Calculated properties

With ωB97X-D3(BJ), we obtain for gaseous BMe(OtBu) (name: (tert-butoxo)(methyl)boron) a ZPVE of 4.521 eV. With ωB97X-D3(BJ), we obtain for gaseous PH2(NEtMe) (name: (ethylmethylamino)phosphine) a ZPVE of 3.536 eV. With ωB97X-D3(BJ), we obtain for gaseous Ru(O2CH)⁺ (triplet, cation of: (formato)ruthenium) a ZPVE of 0.653 eV, a smallest harmonic wavenumber of 349 cm^-1 and a highest vibrational frequency in the harmonic approximation of 3186 cm^-1. With ωB97X-D3(BJ), we obtain for gaseous IrH(PF3)2 (name: hydridobis(trifluorophosphine)iridium) a ZPVE of 0.806 eV.